Calculated properties

amorphous InGaZnO<sub>4</sub> cooled from the melt at 270 K/ps, In atom (bonded to 6 O; 3.52 Å from the defect) at an O vacancy (charge 0; the missing O was bonded to 1 In and 2 Ga; nearest metals Ga at 1.7 Å, In at 2.0 Å, Ga at 2.1 Å, Ga at 3.0 Å and Zn at 3.3 Å) by r2SCAN meta-GGA (remark: such values missed their lab check, which had only other elements; a learned potential made the glass) → quadrupole coupling C_Q of ¹¹⁵In 141 MHz, field-gradient asymmetry η 0.69